Computed values

* EuPt4B [P6/mmm]: r²SCAN ε″ (interband, 3 eV) 14, ε″ (interband, 5 eV) 5.6